DFT results

r2SCAN meta-GGA run on K4CuMnF8 (#123) finished: largest spin moment on one atom = 4.570 μB
GGA-PBE run on WSSe, sheet (remark: without LO-TO splitting) finished: highest zone-center phonon frequency = 408 cm⁻¹
PBE+D3(BJ) run on TaReS2Se2 (#156) finished: density of states within about 0.2 eV of the Fermi level = 0.697 states/eV per atom, spin polarisation near the Fermi level = 11.70 %, largest spin moment on one atom = 0.347 μB
WC run on Sn2FeNbO6 (#123), pressure: 6 GPa finished: volume = 12 Å³ per atom
PW91 run on Ti2AlN (P63/mmc), -2.4% biaxial strain in the (0001) plane, other dimensions held finished: density of states within about 0.2 eV of the Fermi level = 0.455 states/eV per atom
GGA-PBEsol run on Co3RuSi8 (Cmmm) finished: density = 5.322 g/cm³, mean distance to the nearest neighbour = 2.305 Å, lattice constant a = 7.577 Å, lattice constant b = 10.94 Å, lattice constant c = 3.782 Å, mean distance from the Ru site to its 8 nearest neighbours = 2.416 Å
optB88-vdW run on In5AlAs4N2 (#25) finished: volume = 23 Å³ per atom
optB88-vdW run on MgZnV2F10 (#5) finished: largest spin moment on one atom = 1.841 μB
PET-MAD-S 1.6 (machine-learned potential) run on AuScTe2 (#123) finished: formation energy = -0.5 eV per atom
DFT-LDA run on PbSnSTe (Pmm2), -0.5% biaxial strain in the (001) plane finished: energy relative to the unstrained cell = 0.465 meV/atom, mean in-plane stress, positive in tension = -0.486 GPa
DFT-LDA run on Ge4S2SeTe (#6), +2% equibiaxial strain in (001), other strain components zero finished: mean electron effective mass = 0.18 electron masses
GGA-PBEsol run on Pb2TiNbSe6 (#164) finished: density = 7.151 g/cm³, mean distance to the nearest neighbour = 2.665 Å, lattice constant a = 6.901 Å, lattice constant c = 5.793 Å, mean distance from the Pb site to its 12 nearest neighbours = 3.465 Å